DFT results

Task: estimate the PET-OMAD-S (machine-learned potential) result for the point defect Si_Ga (9-fold site) in hexagonal Nb5Ga4 (#193) (sublattice concentration 1/16).
Answer: substitution energy -0.76 eV

Task: estimate the MS0 result for the point defect Mo_Pd in C11b Ti2Pd (sublattice concentration 1/9) (remark: doubtful: it includes the strain energy of another functional's geometry).
Answer: substitution energy 1.25 eV

Q: What does GAM give for Mo substituting for Cd in chalcopyrite CdSnAs2 (I-42d) (1 in 8) (remark: doubtful: it includes the strain energy of another functional's geometry)?
A: The substitution energy is 2.46 eV.

Task: estimate the r2SCAN+SOC result for the point defect Bi_Sn (site 1 of 2) in rhombohedral ordered Si0.5Ge0.25Sn0.25 (#160) (sublattice concentration 1/8) (remark: doubtful: it includes the strain energy of another functional's geometry).
Answer: substitution energy 1.40 eV

Task: estimate the DFT (PBEsol) result for Ge substituting for Si in Mn2CoSi (Pmmm) (1 in 8).
Answer: substitution energy 0.94 eV

Q: What does HSE06 hybrid DFT give for the point defect Ag_Pt in tetragonal Y4PtIn3 (#123) (sublattice concentration 1/4) (remark: doubtful)?
A: The substitution energy is 1.77 eV.

Q: What does MS-B86bl give for the point defect Cd_In in hexagonal Mg2RuIn (#194) (sublattice concentration 1/8) (remark: doubtful: it includes the strain energy of another functional's geometry)?
A: The substitution energy is 0.62 eV.

Q: What does DFT-LDA give for the point defect Au_Fe in tetragonal WFeCo2 (#123) (sublattice concentration 1/8) (remark: doubtful: it includes the strain energy of another functional's geometry)?
A: The substitution energy is 1.56 eV.